DFT results

crystal	symmetry	case	functional	remark	surface energy [J/m²]
hexagonal Zn₄InGaO₇(10-10) surface	No. 194	-	r²SCAN	-	1.12
orthorhombic dinitrogen oxide(111) surface	No. 62	-	r2SCAN+rVV10	-	0.09
tetragonal NdZnGa₃(100) surface	No. 107	-	r²SCAN	-	0.88
strontianite (strontium carbonate)	No. 62	(100) surface plane	r²SCAN	-	0.59
trigonal strontium digermanide(01-11) surface	No. 164	-	r2SCAN+rVV10	-	0.73
Y3Ni6Zn5	Immm	(123) surface, no spin	r²SCAN	-	1.47
cubic spinel zinc gallium oxide(100) surface	-	-	r²SCAN	may be polar	1.89
tetragonal Ba₂OTe(001) surface	No. 129	-	r2SCAN+rVV10	-	0.30
cubic Sc₆Mg₂N(100) surface	No. 225	-	r²SCAN	-	1.24
MgZnTe2	P-4m2	(001) surface	r²SCAN	-	0.37
monoclinic PdSiS₃(100) surface	No. 12	-	r²SCAN	-	0.04
wurtzite cadmium monosulfide(10-10) surface	No. 186	-	r²SCAN	-	0.42
Cd2ZrO4	C2/m	(110) surface	r²SCAN	perhaps lowered by a distortion	0.69
hexagonal Th₆MnHg₂(21-30) surface	No. 189	-	r²SCAN	-	1.05
hexagonal Sr₂Rh₁₂Bi₇(21-30) surface	No. 174	-	r²SCAN	-	0.99
orthorhombic Ge₄TeSe₃(010) surface	No. 31	-	r2SCAN+rVV10	-	0.35
chalcopyrite zinc tin antimonide(101) surface	-	-	r²SCAN	may be polar	0.60
tetragonal MnFeGa₂(112) surface	No. 139	-	r²SCAN	-	1.23
Ba2PdGa7	P4mm	(001) surface	r²SCAN	-	0.91
orthorhombic Hf₃GaC(011) surface	No. 63	-	r²SCAN	-	2.09
tetragonal Zr₃Si(130) surface	No. 86	-	r²SCAN	-	1.99
SnSb4O12	Pbcn	(101) surface	r²SCAN	perhaps lowered by a distortion	1.01
monoclinic Cu₂ZnSiSe₂S₂(100) surface	No. 5	-	r²SCAN	may be polar	1.13
cubic HfTi₃C₄(100) surface	No. 221	-	r²SCAN	-	1.75